Calculated properties

Cu2HfSe3 (space group P21/m, No. 11) by LDA (remark: doubtful: it includes the strain energy of another functional's geometry) → formation energy -0.69 eV atom⁻¹
MgScPd5Pt (space group I212121) by PBEsol → volume per atom 15.1 Å³/atom
TiHf5Zr3 (space group P-62m, No. 189) by r2SCAN → DOS within ~0.4 eV of EF 0.902 states/eV per atom, alloy formation enthalpy from the P6/mmm parent compounds TiZr8 and TiHf8 -13.68 meV per atom
YWN3 (space group Pm) by PBEsol → computed widest band gap in the vicinity of the Fermi level 0.692 eV, computed energy gap between occupied and unoccupied states 0.692 eV
VHfTaC3 (110) surface (space group I4mm, No. 107), film thickness 8.8 Å by HSE03 → work function Φ 3.52 eV
Na2LaYSe4 (space group P2/m, No. 10), neutral La-on-Y antisite, supercell size: 32 atoms, reference: pure elements by PBEsol → defect formation energy -0.02 eV
Y4ZrSi3 (space group P-31m, No. 162), vanadium incorporated on the Zr sublattice, 1-in-4 replacement by rVV10 → DOS within ~0.4 eV of EF 0.748 states/eV per atom, spin polarisation near the Fermi level -3.90 %, total spin magnetic moment of the cell 1.183 μB, largest single-site spin moment (m_max) 1.289 μB
GeSb2Te4 (space group R3m, No. 160) by rev-vdW-DF2 → computed band gap 0.22 eV
Ge3Si3N8 (space group Cc) by r2SCAN → mean electronic dielectric constant ε∞ 4.369, static refractive index n(0) averaged over directions 2.090
Sb2AsS2 (space group C2/m, No. 12) by r2SCAN+D3(BJ) → average distance from S to the nearest atom 2.470 angstrom
wolframite-type GaTaO4 (space group P2/c, No. 13), Ag incorporated on the Ta sublattice, 1-in-8 replacement by PBEsol → ΔE_sub 12.26 eV
SnS2 (space group I41/amd, No. 141), Se incorporated on the Sn sublattice, 1-in-8 replacement by PBEsol0+SOC → computed widest band gap in the vicinity of the Fermi level 2.175 eV, computed energy gap between occupied and unoccupied states 2.175 eV [experimental value: SnS2 (P-3m1): band gap 2.1 eV (n-type)]
Mo3GaB3 (space group Imm2) by HSE06 → DOS within ~0.4 eV of EF 0.282 states/eV per atom
NbNiSi (space group P4/nmm, No. 129) by MACE-MPA-0 (machine-learned potential) → polycrystalline shear modulus in the Voigt-Reuss-Hill approximation 97.02 GPa, Hill Young's modulus EH 251.9 GPa, elastic stiffness constant C11 278.1 GPa, elastic stiffness constant C12 175.9 GPa, elastic stiffness constant C13 154.3 GPa, elastic stiffness constant C33 350.0 GPa
Sc2AgGa2 (space group P4/mbm), (100) surface, 6.7 Å film by r2SCAN → work function Φ 3.59 eV
Cu3NiO4 (space group Fmmm, No. 69) by r2SCAN → volume per atom 10.5 Å³/atom